{"formula": "gaseous Pt(CO)3(PMe3)", "case": "name: tricarbonyl(trimethylphosphine)platinum", "xc": "binary-encounter-Bethe (BEB) theory on Hartree-Fock orbitals with an ωB97M-V threshold", "remark": "not checked against measurements", "total electron impact ionisation cross-section at 50 eV [Å²]": 22.7, "total electron impact ionisation cross-section at 70 eV [Å²]": 24.7, "total electron impact ionisation cross-section at 100 eV [Å²]": 24.6, "total electron impact ionisation cross-section at 200 eV [Å²]": 20.2, "total electron impact ionisation cross-section at 500 eV [Å²]": 12.2, "total electron impact ionisation cross-section at 1000 eV [Å²]": 7.47}
{"formula": "gaseous Mo(CO)4(NH3)", "case": "name: amminetetracarbonylmolybdenum", "xc": "binary-encounter-Bethe (BEB) theory on G0W0 levels//ωB97X-D3(BJ)", "remark": "not checked against measurements", "total electron impact ionisation cross-section at 50 eV [Å²]": 20.9, "total electron impact ionisation cross-section at 70 eV [Å²]": 22.5, "total electron impact ionisation cross-section at 100 eV [Å²]": 22.4, "total electron impact ionisation cross-section at 200 eV [Å²]": 18.5, "total electron impact ionisation cross-section at 500 eV [Å²]": 11.2, "total electron impact ionisation cross-section at 1000 eV [Å²]": 6.90}